DFT results

At the r²SCAN level, LiSe2Zr (P-3m1, trigonal) shows a density of states within about 0.2 eV of the Fermi energy of 0.401 states/eV per atom, a mean magnitude of the group velocity on the Fermi surface of 5.238 10⁵ m/s, an orientationally averaged unscreened plasma frequency of 4.024 eV, a Drude plasma frequency for light polarized in the basal plane of 4.780 eV, a ħω_p,c of 1.698 eV and an orientation-averaged ρλ product of 17.64 10⁻¹⁶ Ω m². At the HISS level, rhombohedral S (R-3, rhombohedral) shows a calculated direct gap Eg,dir of 3.984 eV. At the LAK level, Al3BaMg (I-4m2, tetragonal) shows a density of states within about 0.2 eV of the Fermi energy of 0.331 states/eV per atom. According to vdW-DF3-opt2, Mg4S3Te (P-43m, cubic) has an enthalpy of formation of -1.36 eV/atom.